First-principles data

| crystal | system | theory | remark | shortest Co–Co bond [angstrom] | d_max(Co–Co) [angstrom] | bond length between surface Co and adsorbate N [angstrom] |
|---|---|---|---|---|---|---|
| bare Co(0001) | surface Co atom (bonded to 9 Co, and to N of the adsorbate; 0.2 Å above the adsorbate-free surface's top heavy atom; one of 2 alike) beside intact adsorbed N2O, coverage 1.19 per nm² | r2SCAN+rVV10 | at best metastable, as a reacted form is lower | 2.46 | 2.54 | 1.92 |